Cu3AgHf2S4Se2 (P1) by hybrid DFT (HSE06) → computed lowest direct band-gap energy E_dir 1.808 eV
La4RuZn3 (Pmm2, no. 25) by hybrid DFT (HSE06) → volume 26.8 A^3/atom
C20H20AsF6O4S12 (P-1, no. 2), at a pressure of 3 GPa by HSE06+D3(BJ) → computed E_gap 0.00 eV
HfPtSnTe6 (P3m1, no. 156), at a pressure of 1.5 GPa by r²SCAN+D3(BJ) → density of states N(E) averaged over approximately EF ± 0.2 eV 0.305 states/eV per atom
Mo5W (P-3m1, no. 164) by hybrid DFT (HSE06) (remark: doubtful: it includes the strain energy of another functional's geometry) → formation energy from the elements 0.00 eV/atom
Cd5Se4Te (R3m, no. 160), (11-20) biaxial strain, ε = -0.5% by DFT (r2SCAN) → energy difference ΔE with respect to the unstrained lattice 0.460 meV atom⁻¹, average in-plane normal stress (+ tensile, − compressive) -0.367 GPa
TiFe2In (P4/mmm), spins parallel by DFT-PBEsol → volume 13.5 A^3/atom
FeGa5La (P4/mmm, no. 123) by DFT (LDA) (remark: not the ground state; doubtful) → density of states N(E) averaged over approximately EF ± 0.2 eV 0.467 states/eV per atom
CsYMnCl6 (P-31c) by BEEF-vdW (remark: doubtful) → hole eff. mass (directional harmonic avg.) 4.939 m₀
As4K8Li3Na (Imm2, no. 44) by DFT-PBEsol → formation energy from the elements -0.40 eV/atom
MoTlOCl4 (C2), +2% uniaxial strain along [001] by r²SCAN+rVV10 → d_max from O to its first coordination shell 1.697 Å, mean strain normal to the load axis -0.667 %
In5Sb3S3 (Pmm2) by PET-OMAD-S (machine-learned potential) → volume 32.7 A^3/atom
AgMnSe4SnZn (C2, no. 5), ↑↑ spin arrangement by hybrid DFT (HSE06) → magnetic moment 0.51 μB/atom
BaO8V3 (C2/m, no. 12), (001) biaxial strain, ε = +1% by DFT (r2SCAN) → volume 15.3 A^3/atom
AlSbSe (P21/m, no. 11) by MS2 (remark: doubtful: it includes the strain energy of another functional's geometry) → formation energy from the elements -0.51 eV/atom
Cd5NiTi2 (I4/mmm, no. 139) by DFT (r2SCAN) → volume 17.9 A^3/atom